Calculated properties

| crystal | system | method | remark | clamped-ion permittivity ε$_∞$,a | ε$_∞$ along b | ε$_∞$ along c |
|---|---|---|---|---|---|---|
| barium-doped TiO$_2$ anatase with interstitial hydrogen (1 Ba in place of Ti and 2 H_int in 16 formula units) | lowest arrangement found, stress-free, space group C2, the ideal anatase cell's axes a ≤ b | PBEsol on r2SCAN+rVV10 geometries | this method missed its lab check | 6.31 | 6.31 | 5.86 |